DFT results

| compound | space group | system | functional | remark | result |
|---|---|---|---|---|---|
| InN (indium nitride) | F-43m, no. 216 | In self-interstitial, host decomposition products as atomic reservoirs | r2SCAN with HSE06 band edges | further charges may be stable | formation energy ΔE_f with the Fermi level at the center of the bandgap 1.94 eV |
| Ga7AlO12 | P-1, no. 2 | N-on-O substitution, 2i, frac. coords. 0.29 0.06 0.28, growth conditions minimizing the defect's E_form | r2SCAN with HSE06 band edges | - | formation energy ΔE_f with the Fermi level at the center of the bandgap 2.60 eV |
| Cd5TeS4 | I-4m2, no. 119 | N-on-S substitution, Wyckoff position 4f (0, 0.5, 0.64), growth conditions most favorable for the defect | r2SCAN+rVV10 with HSE06 band edges | - | formation energy ΔE_f with the Fermi level at the center of the bandgap 2.71 eV |
| (001)-oriented ThNi2Si2 surface | I4/mmm, no. 139 | top layer Si, then 2 Ni | r²SCAN | - | vacuum work function 4.80 eV |